Computed values

Calculations on GaAl3SbAs3 (Pm) with DFT-HSE06 (remark: doubtful: it includes the strain energy of another functional's geometry) yield a mixing enthalpy with respect to Pm GaAl3Sb4 and Pm GaAl3As4 of 27.40 meV per atom.